DFT results

formula & functional & remark & effective work function [eV] \\
\hline
Ni3Ir on amorphous HfO2 & r2SCAN meta-GGA & a learned potential made the glass; this method failed a lab check: effective work function on HfO₂ & 4.410 \\